Calculated properties

According to r²SCAN, Gd2Re3Os (space group P63/mmc) has a maximum atomic magnetic moment μ_max of 7.10 μ_B, a net magnetization of 1.42 T, an absolute spin polarisation at the Fermi level of 9 % and an energy by which FM order is favored over the best competing order of 20 meV per magnetic atom.

At the r2SCAN+U level, Y7InCr8Te8O48 (space group P-1) shows a maximum atomic magnetic moment μ_max of 2.42 μ_B, a net magnetization of 0.00 T and an energy by which FM order is favored over the best competing order of -5 meV per magnetic atom.

According to r²SCAN, the molybdenum cobalt silicide Mo11CoSi24 (space group P1) has a maximum atomic magnetic moment μ_max of 0.83 μ_B, a net magnetization of 0.00 T and an energy by which FM order is favored over the best competing order of -4 meV per magnetic atom.

At the r2SCAN+rVV10 level, the zirconium cobalt phosphide Zr2CoP (space group P21/m) shows a maximum atomic magnetic moment μ_max of 0.79 μ_B, a net magnetization of 0.00 T, an absolute spin polarisation at the Fermi level of 0.00 % and an energy by which FM order is favored over the best competing order of -10 meV per magnetic atom.

According to r²SCAN, the zirconium zinc nitride Zr6ZnN (space group R-3) (remark: the magnetic order is undecided) has a maximum atomic magnetic moment μ_max of 0.07 μ_B, a net magnetization of 0.09 T, an absolute spin polarisation at the Fermi level of 9 % and an energy by which FM order is favored over the best competing order of 3 meV per magnetic atom.

According to r²SCAN, the zirconium aluminum nitride Zr4AlN2 (space group P63/mmc) (remark: the magnetic order is undecided) has a maximum atomic magnetic moment μ_max of 0.07 μ_B, a net magnetization of 0.06 T and an absolute spin polarisation at the Fermi level of 29 %.

According to r²SCAN, the scandium manganese silicide ScMnSi (space group P-62m) has a maximum atomic magnetic moment μ_max of 3.39 μ_B, a net magnetization of 0.00 T, an absolute spin polarisation at the Fermi level of 0.00 % and an energy by which FM order is favored over the best competing order of -72 meV per magnetic atom.

At the r²SCAN level, the Mn-Ir compound MnIr2 (space group Immm) shows a maximum atomic magnetic moment μ_max of 3.35 μ_B, a net magnetization of 0.00 T, an absolute spin polarisation at the Fermi level of 0.00 % and an energy by which FM order is favored over the best competing order of -173 meV per magnetic atom.

According to r²SCAN, the zirconium manganese telluride Zr6MnTe2 (space group P-62m) has a maximum atomic magnetic moment μ_max of 2.75 μ_B, a net magnetization of 0.14 T, an absolute spin polarisation at the Fermi level of 10 % and an energy by which FM order is favored over the best competing order of 25 meV per magnetic atom.

According to r2SCAN+rVV10, LiMnF6 (space group R-3) has a maximum atomic magnetic moment μ_max of 1.79 μ_B, a net magnetization of 0.27 T, an absolute spin polarisation at the Fermi level of 100 % and an energy by which FM order is favored over the best competing order of 12 meV per magnetic atom.

According to r2SCAN+U, YCo8O4(PO4)3F4 (space group P1) has a maximum atomic magnetic moment μ_max of 2.85 μ_B, a net magnetization of 0.00 T and an energy by which FM order is favored over the best competing order of -27.3 meV per magnetic atom.

At the r2SCAN+rVV10 level, Cu(C5H3O2N2)(N3) (space group C2/c) shows a maximum atomic magnetic moment μ_max of 0.63 μ_B, a net magnetization of 0.00 T and an energy by which FM order is favored over the best competing order of -4 meV per magnetic atom.

At the r2SCAN+rVV10 level, the nickel zirconium telluride NiZr2Te4 (space group P-3m1) (remark: the magnetic order is undecided) shows a maximum atomic magnetic moment μ_max of 0.74 μ_B, a net magnetization of 0.00 T, an absolute spin polarisation at the Fermi level of 50 % and an energy by which FM order is favored over the best competing order of 2 meV per magnetic atom.

According to r²SCAN, the zinc manganese oxide Zn2MnO4 (space group Pbam) has a maximum atomic magnetic moment μ_max of 2.53 μ_B, a net magnetization of 0.00 T and an energy by which FM order is favored over the best competing order of -2 meV per magnetic atom.

According to r2SCAN+U, zircon-type YCrO4 has a maximum atomic magnetic moment μ_max of 0.80 μ_B, a net magnetization of 0.15 T and an energy by which FM order is favored over the best competing order of 5 meV per magnetic atom.

According to r²SCAN, K8Li8Pb7AlF48 (space group P312) (remark: the magnetic order is undecided) has a maximum atomic magnetic moment μ_max of 0.16 μ_B, a net magnetization of 0.01 T and an energy by which FM order is favored over the best competing order of 0.0 meV per magnetic atom.